Crystal & Theory & Remark & Result \\
\hline
InSb$_{0.0625}$As$_{0.9375}$/AlSb$_{0.8125}$As$_{0.1875}$ interface (substrate: GaSb(001)) & HSE06+SOC & - & conduction-band offset (second layer minus the first layer) 1.279 eV; valence-band offset (first layer minus the second layer) -0.047 eV; calculated energy gap of the first layer 0.208 eV; calculated energy gap of the second layer 1.441 eV \\
KSb0.5Ta0.5O3/YLuO3 interface (substrate: KSb0.5Ta0.5O3(001)) & a dielectric-dependent hybrid+SOC & this method failed a lab check: barrier for electrons & conduction-band offset (second layer minus the first layer) 1.955 eV \\
Pb$_{0.5}$Sr$_{0.5}$SnO$_{3}$/LaInO$_{3}$ interface (substrate: NdScO$_{3}$(001)) & a dielectric-dependent hybrid+SOC & this method failed a lab check: barrier for electrons & conduction-band offset (second layer minus the first layer) 1.266 eV \\
KNb0.5Ta0.5O3/Bi0.5Y0.5ScO3 interface (substrate: KNb0.5Ta0.5O3(001)) & a dielectric-dependent hybrid+SOC & this method failed a lab check: barrier for electrons & conduction-band offset (second layer minus the first layer) 1.717 eV \\
InP$_{0.125}$As$_{0.875}$/AlSb$_{0.5625}$As$_{0.4375}$ interface (substrate: InP(001)) & HSE06+SOC & - & conduction-band offset (second layer minus the first layer) 1.012 eV; valence-band offset (first layer minus the second layer) 0.020 eV; calculated energy gap of the first layer 0.447 eV; calculated energy gap of the second layer 1.480 eV \\
GaSb/In0.5Ga0.5As0.375Sb0.625 on GaSb(001) & HSE06+SOC & - & conduction-band offset (second layer minus the first layer) -0.437 eV; valence-band offset (first layer minus the second layer) 0.131 eV; calculated energy gap of the first layer 0.589 eV; calculated energy gap of the second layer 0.284 eV \\
InP/In$_{0.5}$Al$_{0.125}$Ga$_{0.375}$As interface (substrate: InP(001)) & HSE06+SOC & - & conduction-band offset (second layer minus the first layer) -0.182 eV; valence-band offset (first layer minus the second layer) -0.377 eV; calculated energy gap of the first layer 1.384 eV; calculated energy gap of the second layer 0.825 eV \\
GaSb$_{0.5}$As$_{0.5}$/AlSb$_{0.6875}$As$_{0.3125}$ interface (substrate: InP(001)) & HSE06+SOC & - & conduction-band offset (second layer minus the first layer) 0.367 eV; valence-band offset (first layer minus the second layer) 0.215 eV; calculated energy gap of the first layer 0.741 eV; calculated energy gap of the second layer 1.324 eV \\
Ge$_{0.4375}$Si$_{0.5625}$/Sn$_{0.09375}$Si$_{0.90625}$ interface (substrate: Si$_{0.5}$Ge$_{0.5}$(110)) & HSE06+SOC & - & conduction-band offset (second layer minus the first layer) -0.212 eV; valence-band offset (first layer minus the second layer) 0.070 eV; calculated energy gap of the first layer 1.005 eV; calculated energy gap of the second layer 0.863 eV \\
β-Ga1.5Al0.5O3/β-Ga0.75Al1.25O3 interface (substrate: β-Ga0.75Al1.25O3(010)) & a dielectric-dependent hybrid+SOC & - & conduction-band offset (second layer minus the first layer) 0.875 eV; calculated energy gap of the first layer 5.708 eV; calculated energy gap of the second layer 6.737 eV \\
Al$_{0.6875}$In$_{0.3125}$P/GaAs interface (substrate: In$_{0.5625}$Ga$_{0.4375}$P(001)) & HSE06+SOC & - & conduction-band offset (second layer minus the first layer) -0.036 eV; valence-band offset (first layer minus the second layer) -0.766 eV; calculated energy gap of the first layer 2.017 eV; calculated energy gap of the second layer 1.215 eV \\
Cd0.125Zn0.875S/ZnSe0.125S0.875 interface (substrate: ZnSe0.125S0.875(001)) & HSE06+SOC & - & conduction-band offset (second layer minus the first layer) 0.164 eV; valence-band offset (first layer minus the second layer) -0.120 eV; calculated energy gap of the first layer 3.134 eV; calculated energy gap of the second layer 3.178 eV \\
Ga$_{0.5}$In$_{0.5}$P/AlP$_{0.0625}$As$_{0.9375}$ interface (substrate: GaAs(001)) & HSE06+SOC & - & conduction-band offset (second layer minus the first layer) -0.068 eV; valence-band offset (first layer minus the second layer) 0.115 eV; calculated energy gap of the first layer 1.940 eV; calculated energy gap of the second layer 1.987 eV \\
Sr0.5Ca0.5SnO3/LaGa0.5Sc0.5O3 on SrZr0.5Ti0.5O3(001) & a dielectric-dependent hybrid+SOC & this method failed a lab check: barrier for electrons & conduction-band offset (second layer minus the first layer) 2.624 eV \\
PbTiO$_{3}$/La$_{0.5}$Y$_{0.5}$Al$_{0.75}$Ga$_{0.25}$O$_{3}$ interface (substrate: NdGaO$_{3}$(001)) & a dielectric-dependent hybrid+SOC & this method failed a lab check: barrier for electrons & conduction-band offset (second layer minus the first layer) 3.084 eV \\
Al0.0625Ga0.9375As/MgS0.8125Se0.1875 on In0.5Al0.5P(110) & HSE06+SOC & this method failed a lab check: barrier for electrons & conduction-band offset (second layer minus the first layer) 0.438 eV \\
Ga$_{0.8125}$Al$_{0.1875}$Sb/AlSb interface (substrate: AlSb(001)) & HSE06+SOC & - & conduction-band offset (second layer minus the first layer) 0.436 eV; valence-band offset (first layer minus the second layer) 0.416 eV; calculated energy gap of the first layer 0.691 eV; calculated energy gap of the second layer 1.543 eV \\
ZnTe/Mg$_{0.375}$Cd$_{0.625}$Se interface (substrate: ZnTe(001)) & HSE06+SOC & - & conduction-band offset (second layer minus the first layer) -0.980 eV; valence-band offset (first layer minus the second layer) 1.050 eV; calculated energy gap of the first layer 1.989 eV; calculated energy gap of the second layer 2.059 eV \\
SrGeO$_{3}$/Na$_{0.5}$K$_{0.5}$TaO$_{3}$ interface (substrate: SrTiO$_{3}$(001)) & a dielectric-dependent hybrid+SOC & this method failed a lab check: barrier for electrons & conduction-band offset (second layer minus the first layer) 1.441 eV \\
Ge/AlP$_{0.8125}$As$_{0.1875}$ interface (substrate: Si$_{0.0625}$Ge$_{0.9375}$(110)) & HSE06+SOC & this method failed a lab check: barrier for electrons & conduction-band offset (second layer minus the first layer) -0.220 eV \\
GaP$_{0.875}$As$_{0.125}$/Al$_{0.8125}$Ga$_{0.1875}$As$_{0.3125}$P$_{0.6875}$ interface (substrate: AlP(001)) & HSE06+SOC & - & conduction-band offset (second layer minus the first layer) -0.473 eV; valence-band offset (first layer minus the second layer) 0.321 eV; calculated energy gap of the first layer 2.147 eV; calculated energy gap of the second layer 1.995 eV \\
Y$_{0.5}$La$_{0.5}$GaO$_{3}$/BaGe$_{0.5}$Ti$_{0.5}$O$_{3}$ interface (substrate: SrTiO$_{3}$(001)) & a dielectric-dependent hybrid+SOC & this method failed a lab check: barrier for electrons & conduction-band offset (second layer minus the first layer) -1.245 eV \\
Zn0.1875Cd0.8125Se/In0.125Ga0.875Sb on InAs(110) & HSE06+SOC & this method failed a lab check: barrier for electrons & conduction-band offset (second layer minus the first layer) 0.613 eV \\
β-Al1.25In0.25Ga0.5O3/β-Al0.5Ga1.5O3 on β-Al0.5Ga1.5O3(−201) & a dielectric-dependent hybrid+SOC & - & conduction-band offset (second layer minus the first layer) -0.416 eV; calculated energy gap of the first layer 6.019 eV; calculated energy gap of the second layer 5.554 eV \\